First-principles data

1. solid Ti(C15H27Si)2 (C15H27Si has SMILES Cc1c(C)c([Si](C)(C)C(C)(C)C)[c-](C)c1C), molecular crystal, space group P21/c, 2 formula units per primitive cell, an ordered model of a disordered crystal: rev-vdW-DF2 volumetric mass density 1.135 g/cm3, lattice parameter along the unique axis 8.408 Å
2. monoclinic (P21/c) ZrO2 with Mg on 3.12% of the cation sites and compensating vacancies on 1.56% of the O sites, clamped to the polar phase's (111) plane at +1% biaxial strain, in its own lowest orientation, one quasi-random Zr31MgO63 cell: r2SCAN+rVV10 (remark: the monoclinic phase is strongly distorted) mass per unit volume 5.982 g/cm3, effective polar optical phonon frequency 332 cm-1